Compound  System  Theory  Remark  Result
Si_2O≡Si dangling bond near the interface in Si(001)/SiO2/HfO2  0.5 Å into the Si from interface 4, the lower (001) face of Si against SiO2, total charge 0, reaction: Si-H + NH3 → Si-NH2 + H2  HSE06 + transition-state theory with a kT/h prefactor  one path at one site in one model; the molecule starts bonded to another atom; not checked against measurements  log₁₀ of the forward reaction rate (s⁻¹) including zero-point energy at 125 °C -18.4; log₁₀ of the forward reaction rate (s⁻¹) including zero-point energy at 400 °C -5.4
O vacancy near the interface of amorphous Al2O3 on bixbyite In2O3(001)  1.1 Å into the amorphous Al2O3 from interface 2, total charge +1, reaction: H in the O vacancy → the vacancy + H on a nearby anion  HSE06 + transition-state theory with a kT/h prefactor  one path at one site in one model; an end point may not be fully relaxed; more than one step, with one saddle converged; the path dips below its start; not checked against measurements  log₁₀ of the forward reaction rate (s⁻¹) including zero-point energy at 125 °C -9.1; log₁₀ of the forward reaction rate (s⁻¹) including zero-point energy at 400 °C 0.1
a Si dangling bond (backed by two Si and one O) near the interface of Al2O3 on Si(001)  0.6 Å into the Si from interface 2, the lower (001) face of Si against Al2O3, total charge 0, reaction: Si• + H2 → Si-H + H  r²SCAN + transition-state theory with a kT/h prefactor  one path at one site in one model; the released atom ends up bonded, not free; the same calculation in HSE06 missed its lab check  log₁₀ of the forward reaction rate (s⁻¹) including zero-point energy at 125 °C 3.6; log₁₀ of the forward reaction rate (s⁻¹) including zero-point energy at 400 °C 7.6
O vacancy near the nitrided SiO2/4H-SiC interface (polar faces)  0.4 Å into the amorphous SiO2 from interface 1, the Si face, (0001), of 4H-SiC against nitrided SiO2, total charge 0, reaction: Si-Si + H2O → Si-OH + H-Si  r²SCAN + transition-state theory with a kT/h prefactor  one path at one site in one model; may include a change elsewhere in the stack; an end point may not be fully relaxed; not checked against measurements  log₁₀ of the forward reaction rate (s⁻¹) including zero-point energy at 125 °C 2.0; log₁₀ of the forward reaction rate (s⁻¹) including zero-point energy at 400 °C 6.7; base-10 logarithm of the reverse rate constant (s⁻¹) including zero-point energy at 125 °C -11.3; base-10 logarithm of the reverse rate constant (s⁻¹) including zero-point energy at 400 °C -1.2